Computed values

DFT-PBE run on tetragonal barium tungsten oxide(001) slab, 9.7 Å film finished: surface formation energy = 0.34 J/m2
hybrid DFT (HSE06) run on AlN in Fm-3m, (001) surface, 10.1 Å film finished: electron affinity = 1.26 eV [experiment: AlN (P63mc): electron affinity 1.9 eV]
SevenNet-0 (machine-learned potential) run on BiScSb₂Se₃Te₃ in Pm, monoclinic finished: volume per atom = 32.0 Å³/atom
DFT-PBE run on MgNi(110) slab in Pm-3m, cubic, 12.8 Å film finished: calculated band gap Eg = 0.00 eV